Calculated properties

Calculations on Ga on As's site near the interface of pseudomorphic Al0.25Ga0.75As on GaAs(001) (4.9 Å into the Al0.25Ga0.75As from interface 1, at a site bonded to 1 Al + 3 Ga) with HSE06 (remark: one site in one model; this method missed its lab check) yield a transition level above valence band of Al0.25Ga0.75As (0/-1) of 0.52 eV, a transition level below conduction band of Al0.25Ga0.75As (0/-1) of 1.05 eV, a transition level above valence band of GaAs (-1/-2) of 0.75 eV, a transition level below conduction band of GaAs (-1/-2) of 0.49 eV, a transition level above valence band of Al0.25Ga0.75As (-1/-2) of 0.89 eV and a transition level below conduction band of Al0.25Ga0.75As (-1/-2) of 0.68 eV.